{"compound": "amorphous SiO2 surface with an OH density of 4.1 nm⁻²", "system": "reaction O-H* + Ru(EtCp)2 → O-Ru(EtCp)* + EtCpH (Ru(EtCp)2 = bis(ethylcyclopentadienyl)ruthenium) at a full inhibitor layer of acetylacetone (enol) (bound by Hacac → C5H7O2* + H*; 0.7 per nm²), lateral cell area 1.45 nm², under 10 Pa of gas", "method": "transition-state theory on r2SCAN+rVV10", "remark": "not checked against measurements; one patch of a glass that a learned potential made; the slab has a lower form; with estimated vibrations", "base-10 logarithm of the product desorption rate constant in s⁻¹ at 250 °C": -2.3, "base-10 logarithm of the per-site forward rate in s⁻¹ at 250 °C, assuming no reverse reaction": -13.0}
{"compound": "monoclinic hafnium oxide", "space_group": "#14", "system": "molybdenum substitutional on hafnium (Mo_Hf), charge -1, spin 3/2, about C1 symmetry, nucleus: O with 2 Hf at 2.02 to 2.10 Å and 1 Mo at 2.11 Å, 2.11 Å from the atom with the most spin", "method": "DD-PBE0 on HSE06 geometries", "Fermi contact hyperfine coupling a_iso of ¹⁷O [MHz]": 2.23, "electron–nuclear dipolar coupling constant T for ¹⁷O (A∥ = A_iso + 2T) [MHz]": 1.32, "¹⁷O quadrupole coupling constant [MHz]": -2.05, "integrated spin magnetization in the atom's Voronoi volume [electrons]": 0.071}